First-principles data

- ZrSi₂ (zirconium disilicide) (No. 63), freestanding (010) thin film (t = 0.99 nm), 6 atomic planes, both surfaces ending in Si 2.14 Å above the adjacent Zr plane as cut: RPBE on rescaled r²SCAN geometries (remark: not checked against measurements) energy per atom relative to the bulk crystal at 0 K (excess atoms referenced to diamond-structure Si) 0.386 eV/atom, nominal-area surface energy γ (0 K, excess atoms at the chemical potential of bulk Si in the diamond structure) 1.81 J/m^2
- HfSi₂ (hafnium disilicide) (No. 63), freestanding (110) thin film (t = 0.47 nm), 8 atomic layers, symmetric Si termination, as-cut d_12 = 0.38 Å to the subsurface Si layer: DFT-r2SCAN (remark: not checked against measurements) energy per atom relative to the bulk crystal at 0 K (excess atoms referenced to diamond-structure Si) 0.719 eV/atom, nominal-area surface energy γ (0 K, excess atoms at the chemical potential of bulk Si in the diamond structure) 1.68 J/m^2
- TaC (tantalum monocarbide) (No. 225), suspended 1.04 nm diameter [110]-oriented nanowire, 24 atoms per unit cell, composition Ta₁₂C₁₂: PBEsol on rescaled r²SCAN geometries (remark: not checked against measurements) energy ΔE above the bulk crystalline phase (T = 0 K) 0.950 eV/atom, excess energy per unit nominal surface area at 0 K 3.59 J/m^2
- Ta₂Si (ditantalum silicide) (No. 140), freestanding (101) thin film (t = 0.78 nm), 12 atomic planes, both surfaces ending in Ta 0.34 Å above the adjacent Si plane as cut: DFT-r2SCAN (remark: not checked against measurements) energy ΔE above the bulk crystalline phase (T = 0 K) 0.700 eV/atom, excess energy per unit nominal surface area at 0 K 2.73 J/m^2
- TiAl (titanium aluminide) (No. 123), freestanding (111) thin film (t = 3.01 nm), 13 atomic layers thick, indices refer to the four-atom unit cell: DFT-r2SCAN (remark: not checked against measurements; magnetic here, unlike the bulk, perhaps spuriously) energy ΔE above the bulk crystalline phase (T = 0 K) 0.113 eV/atom, excess energy per unit nominal surface area at 0 K 1.69 J/m^2
- Ta2N (P-3m1), free-standing 0.81 nm diameter [2-1-10] nanowire, 12 atoms per repeat, as Ta8N4: RPBE on rescaled r²SCAN geometries (remark: not checked against measurements) energy ΔE above the bulk crystalline phase (T = 0 K) 1.056 eV/atom, excess energy per unit nominal surface area at 0 K 2.53 J/m^2
- HfN (hafnium mononitride) (No. 225), freestanding (110) thin film (t = 1.12 nm), 7-atomic-layer-thick film: DFT-r2SCAN (remark: not checked against measurements; magnetic here, unlike the bulk, perhaps spuriously) energy ΔE above the bulk crystalline phase (T = 0 K) 0.354 eV/atom, excess energy per unit nominal surface area at 0 K 2.76 J/m^2
- Al₃Os₂ (No. 139), freestanding (101) thin film (t = 0.67 nm), 11 atomic layers, symmetric Al termination, as-cut d_12 = 0.59 Å to the subsurface Al layer: RPBE on rescaled r²SCAN geometries (remark: not checked against measurements) excess energy with respect to bulk at 0 K with metallic aluminum as the reference for surplus atoms 0.408 eV/atom, nominal-area surface energy γ (0 K, excess atoms at the chemical potential of bulk Al metal) 1.56 J/m^2
- Co (cobalt) (No. 225), freestanding (111) thin film (t = 3 nm), 15-atomic-layer-thick film: r²SCAN on rescaled PBEsol geometries (remark: not checked against measurements) energy ΔE above the bulk crystalline phase (T = 0 K) 0.106 eV/atom, excess energy per unit nominal surface area at 0 K 2.38 J/m^2
- NiSi (nickel monosilicide) (No. 62), suspended 1.51 nm diameter [001]-oriented nanowire, 84 atoms per unit cell, composition Ni₄₂Si₄₂: RPBE on rescaled r²SCAN geometries (remark: not checked against measurements; partly reconstructed from the ideal cut) energy ΔE above the bulk crystalline phase (T = 0 K) 0.331 eV/atom, excess energy per unit nominal surface area at 0 K 1.63 J/m^2
- TaN (tantalum mononitride) (No. 187), freestanding (112̄0) thin film (t = 2.94 nm), 20-atomic-layer-thick film: PBEsol on rescaled r²SCAN geometries (remark: not checked against measurements) energy ΔE above the bulk crystalline phase (T = 0 K) 0.158 eV/atom, excess energy per unit nominal surface area at 0 K 3.47 J/m^2
- RuSi (Pm-3m), free-standing 1.86 nm thick (110) film, 9 atomic layers: PBEsol on rescaled r²SCAN geometries (remark: not checked against measurements) energy ΔE above the bulk crystalline phase (T = 0 K) 0.158 eV/atom, excess energy per unit nominal surface area at 0 K 1.90 J/m^2